DFT results

r2SCAN run on orthorhombic Nb2VRu3 (Pmma, No. 51) finished: mean ε2 over 800–2500 nm (interband only, no Drude term) = 52
r2SCAN run on rhombohedral La3Pt8Cu (R3m, No. 160) finished: mean ε2 over 800–2500 nm (interband only, no Drude term) = 37